DFT results

SevenNet-l3i5+D3(BJ) (machine-learned potential) gives rhombohedral NbTaLi2O6 in R3 a ΔH_mix relative to LiNbO3 (R3c) and LiTaO3 (R3c) of 2.381 meV atom⁻¹.